* W₃S₅Te, neutral tungsten-site vacancy (VW) (next to 5 S and 1 Te) in a sheet, 27-atom cell, chemical potentials of the pure elements: PBE E_form 5.6 eV
* β-Ga₂Se₃, neutral gallium-site vacancy (VGa) (site 2 of 2), selenium-rich, 30 atoms/cell: PET-OMat-S (machine-learned potential) E_form 1.3 eV